Computed values

Calculations on an atomically thin sheet of S4 Sb6 Se2 Te3 (Cm) (number of layers: 1) with r2SCAN+rVV10 (remark: doubtful) yield an ionization potential of 5.1 eV.

Calculations on vanadium tin platinum selenide (VSnPt2Se8) (C2/m) with BEEF-vdW yield a density of states within about 0.4 eV of the Fermi level of 0.474 states/eV per atom and a largest spin moment on one atom of 1.595 μB.

With r²SCAN, we obtain for a (100) film of NbNiAs (about 9 Å thick) a density of states within about 0.2 eV of the Fermi level of 0.636 states/eV per atom.

With r²SCAN, we obtain for Zr substituting for Nb (3-fold site) in Ba5Nb4O15 (P-3m1) (1 in 4) a net spin moment of the cell of 1.001 μB and a largest spin moment on one atom of 0.271 μB.

With HSE, we obtain for the (001) face of Pb5 S1 Se4 (I4/m) (thickness t = 12.1 Å) an ionization potential of 4.8 eV.

With GAM, we obtain for neutral Ta on the W site in tantalum tungsten sulfide (TaWS4) (R3m) (24-atom simulation cell, with respect to the elemental phases) (remark: doubtful: it includes the strain energy of another functional's geometry) a defect formation energy of -0.8 eV.

Calculations on magnesium tin cobalt fluoride (MgSnCoF6) (P312) with r²SCAN yield a volume of 14 Å³ per atom.

Calculations on substitutional F on the N site (next to 4 Hf and 2 W) in hafnium tungsten nitride (HfW3N2) (P4mm) (1/8 substitution) with GGA-PBEsol yield a substitution energy of 1.2 eV.

With r²SCAN, we obtain for neutral Co on the Al site (next to 4 Al, 2 Co and 6 Nb) in NbCoAl intermetallic (Amm2) (36-atom supercell) a mean outward shift of the defect site's first shell of neighbours of -0.042 Å and a largest shift of a host atom of 0.137 Å.

With PBEsol+U, we obtain for the (110) face of potassium hexafluoronickelate (Fm-3m) (thickness t = 5.7 Å) an electron affinity of 5.9 eV.

With HSEsol, we obtain for the (100) face of Mg3 S1 Se2 (Immm) (thickness t = 5.7 Å) an ionization potential of 5.2 eV.

Calculations on substitutional Ag on the Rh site (site 2 of 3) in lanthanum scandium rhodium silicide (La2ScRh4Si3) (C222) (1/12 substitution) with GGA-PBEsol yield a substitution energy of 2.0 eV.

With r²SCAN, we obtain for the (10-11) face of yttrium manganese germanide (YMn6Ge6) (P6/mmm) (thickness t = 3.9 Å) a net moment of 1.6 μB per atom.

With HSE, we obtain for the neutral P vacancy in Al2 In2 P1 Sb3 (P-4m2) (32-atom supercell) a computed widest gap near the Fermi level of 0.255 eV and a computed gap between filled and empty levels of 0.000 eV.

With WC+SOC, we obtain for the (11-20) surface of InGaTe (P3m1) (10.4 Å film) a density of states within about 0.2 eV of the Fermi level of 0.308 states/eV per atom.

Calculations on the neutral Sb vacancy in K2 Na1 O4 Sb1 (I-4) (32-atom supercell) with GGA-PBEsol yield a net spin moment of the cell of 5 μB and a largest spin moment on one atom of 1.151 μB.